DFT results

Formula; System; Method; Remark; Result
TaO₂⁺ formation from gas-phase TaO₂Br (e⁻ + TaO₂Br → TaO₂⁺ + Br + 2e⁻); -; PBE0-D3(BJ)//ωB97X-D3(BJ); not checked against measurements; 0 K thermochemical threshold energy 12.61 eV
amorphous InGaZnO4 (cooled at 3 K/ps); "In atom (bonded to 6 O; 3.84 Å from the defect) at interstitial H (charge +1; as a hydroxyl; nearest metals Zn at 2.4 Å, Zn at 2.4 Å, In at 2.6 Å, Zn at 2.7 Å and In at 2.9 Å)"; LAK on r2SCAN geometries; "such values missed their lab check, which had only other elements; a learned potential made the glass"; nuclear quadrupole interaction constant C_Q(¹¹⁵In) 247 MHz
reaction Ir(MeCp)(chd)* + O* → Ir(chd)* + cyclo[C(CH3)(O)CHCHCHCH]* on Ir(111); chd: 1,3-cyclohexadiene; RPBE//rev-vdW-DF2; this method puts whole depositions too far uphill; reaction energy with each species adsorbed separately -1.97 eV
baddeleyite-type hafnium dioxide; Ni_{Hf} defect, charge +1, spin 1/2, about C1 symmetry, nucleus: O with 1 Ni at 1.95 Å and 2 Hf at 2.37 to 2.40 Å, with the most spin; HSE06 hybrid DFT; "a lower, rearranged state exists; the ground state is unsure"; l = 1 component of the spin population in the atom's PAW sphere 0.734 electrons